1. cubic yttrium oxide, F on the O site neighboring Al on the Y site, charge +1, on the Y site with 6 O at 2.25 to 2.33 Å, atom: Y with 5 O at 2.21 to 2.41 Å and 1 F at 2.31 Å, 2.3 Å from the defect: r2SCAN ΔSCF (remark: such values missed their lab check, which had only other elements) Y 3d BE shift referenced to the same crystallographic site in the pristine host 0.68 eV, Y 3d core-level shift with respect to the site-averaged pristine bulk value 0.76 eV, Y 3d BE shift due to initial-state effects, relative to the same lattice site in the pristine bulk 0.67 eV, final-state contribution to the Y 3d core-level shift relative to the same site in the perfect crystal 0.01 eV